FeRu8 in I4/mmm
functional: r²SCAN+DMFT at 600 K with a fixed double counting
remark: with mostly assumed scattering
paramagnetic-state power factor at 600 K from dynamical mean-field theory: 0.1 μW/(cm K²)
paramagnetic DMFT electronic thermal conductivity at 600 K: 106.2 W/m-K

Co4GaGe3 in R3
functional: r²SCAN+DMFT at 600 K with a fixed double counting
remark: with mostly assumed scattering
paramagnetic-state power factor at 600 K from dynamical mean-field theory: 0.1 μW/(cm K²)

CaMn2Ge2 in I4/mmm, No. 139
functional: r²SCAN+DMFT at 600 K with a fixed double counting
paramagnetic-state power factor at 600 K from dynamical mean-field theory: 0.0 μW/(cm K²)

Fe3Ni13 in P-6m2, No. 187
functional: r²SCAN+DMFT at 600 K with a fixed double counting
remark: sensitive to the assumed scattering
paramagnetic-state power factor at 600 K from dynamical mean-field theory: 13.1 μW/(cm K²)

Heusler Co2MnSi in Fm-3m, No. 225
functional: r²SCAN+DMFT at 600 K with a fixed double counting
paramagnetic-state power factor at 600 K from dynamical mean-field theory: 3.7 μW/(cm K²)
paramagnetic DMFT electronic thermal conductivity at 600 K: 9.3 W/m-K